Computed values

| Formula | Case | Theory | Remark | Result |
|---|---|---|---|---|
| TiN(001)/m-HfO2(010)/TiN(001) stack | Ti atom (bonded to 5 N at 2.06 to 2.12 Å; 2.2 Å from the defect's centre; 2.1 Å into the electrode from the electrode's outer plane) at an N vacancy (4.2 Å into the electrode from the electrode's outer plane) in a stack | PBEsol ΔSCF on r2SCAN geometries | atoms' shifts narrowly missed their lab check; one small model of the interface; the stack has a lower, rebuilt form | Fermi-level-referenced Ti 2p3/2 binding energy (calibrated with one measured line) 455.14 eV; Ti 2p core-level shift (CLS) referenced to the mean binding energy within the electrode in the absence of the defect -0.38 eV; initial-state contribution to the Ti 2p core-level shift relative to the mean line position inside the electrode without the defect -0.45 eV; screening contribution to the Ti 2p binding-energy shift, referenced to the average inside the electrode of the defect-free stack 0.07 eV |
| clean rutile TiO2(110) surface | surface Ti atom (bonded to 5 O, and to N of the adsorbate; 1.2 Å below the adsorbate-free surface's top heavy atom; one of 2 alike) beside the adsorbed product of the step N2H4 → NHNH2* + H* (N2H4 dissociates at a bond to H), at a coverage of 0.87/nm² | PBEsol ΔSCF on r2SCAN+rVV10 geometries | its calibration, in a metal, may not carry over; the product may have lower forms; less sure for a transition metal in a compound | Ti 2p3/2 core ionization energy (relative to the vacuum level of the surface with no adsorbate, calibrated using one experimental peak) 463.20 eV |
| clean TiN(100) surface | surface Ti atom (bonded to H and 5 N; 0.1 Å below the adsorbate-free surface's top heavy atom; one of 2 alike) beside intact adsorbed SiH3Cl, at a coverage of 0.86/nm² | PBEsol ΔSCF on r2SCAN+rVV10 geometries | its lab check passed, but had no case like this; its calibration, in a metal, may not carry over; at best metastable, as a reacted form is lower | Ti 2p3/2 core-level binding energy relative to EF (calibrated against one experimental peak) 454.73 eV |